Computed values

optPBE-vdW predicts that neutral V_{Ta} in TaRuSi (Pnma) (pure-element reservoirs, 24-atom supercell) (remark: doubtful: it includes the strain energy of another functional's geometry) has an E_form of 2.93 eV. DFT-PBEsol predicts that a neutral La vacancy (20-fold site) in LaPt5Sb (P-1) (42-atom cell, from the pure elements) has an E_form of 6.09 eV. DFT-HSE06 predicts that neutral Zn_{Ru} in Sc4RuZn (P4/mmm) (pure-element reservoirs, 24-atom supercell) (remark: doubtful: it includes the strain energy of another functional's geometry) has an E_form of 1.26 eV. r²SCAN+D3(BJ)-ATM gives neutral V_{Sn} in a sheet of NbSn2S6 (pure-element reservoirs, 36-atom supercell) an E_form of 3.34 eV. PBEsol+D3(BJ) gives a neutral P interstitial in Ba2P7Br (P21/m) (40-atom cell, from the pure elements) (remark: doubtful: it includes the strain energy of another functional's geometry) an E_form of 1.24 eV. DFT-r2SCAN predicts that a neutral P vacancy in Rb2NaP (P63/mmc) (32-atom cell, from the pure elements) has an E_form of 2.95 eV. DFT-HSE06 predicts that a neutral Hf vacancy (site 3 of 3) in Hf3W3C4Si2 (P3m1) (48-atom cell, from the pure elements) (remark: doubtful: it includes the strain energy of another functional's geometry) has an E_form of 6.55 eV. PET-OMat-S (machine-learned potential) predicts that a neutral Sc vacancy (site 2 of 2) in LiSc2NbO6 (R3) (40-atom cell, from the pure elements) has an E_form of 12.84 eV.